* tetragonal Co4TiGe6 (I-42m, No. 121), (001) slab, 12.7 Å slab: r2SCAN+rVV10 density of states within about 0.2 eV of the Fermi energy 0.569 states/eV per atom
* hexagonal GaAu (P6_3/mmc, No. 194), (10-10) slab, 10.0 Å slab: r2SCAN+SOC density of states within about 0.2 eV of the Fermi energy 0.414 states/eV per atom
* tetragonal MnTi2Zr (P4/mmm, No. 123), (110) slab, 8.5 Å slab: TASK density of states within about 0.2 eV of the Fermi energy 0.912 states/eV per atom
* monoclinic CoMo2W2 (Cm, No. 8), (010) slab, 9.4 Å slab: BEEF-vdW density of states within about 0.2 eV of the Fermi energy 1.013 states/eV per atom, spin polarisation near the Fermi level -15.27 %, largest single-site spin moment (m_max) 1.365 μB